Computed values

Al3AsSb2 (100) surface (I-4m2), 8.5 Å film by HISS (remark: doubtful: it includes the strain energy of another functional's geometry) -> surface energy σ 0.71 J m⁻²
Sr2PdAg (110) surface (Fm-3m), 7.9 Å film by rev-vdW-DF2 (remark: doubtful: it includes the strain energy of another functional's geometry) -> surface energy σ 0.67 J m⁻²